Computed values

r2SCAN+rVV10 run on isolated slab with 8 metal-atom layers built from bulk ferroelectric Pca21 HfO2 in the (001) orientation, bulk polarization along c, both surfaces with 2 H2O adsorbed apiece per 26 Å² cell, surface polarity assigned as cleaved (remark: not checked against measurements; the film left that phase as it relaxed, and what it became depends on the search) finished: cation interlayer relaxation Δd_7,8 vs. bulk (counted from the P+ surface) = 10.4 %
r2SCAN+rVV10 run on a free-standing (011) film of 8 cation layers cut from monoclinic (P21/c) Hf0.5Zr0.5O2, Hf and Zr in alternate planes, with 3 × (O replaced by NH) on each face per 38 Å² cell (remark: not checked against measurements; sensitive to the arrangement of H) finished: interlayer relaxation between cation layers 7 and 8 relative to the bulk (numbered from the surface with the higher vacuum level) = -11.0 %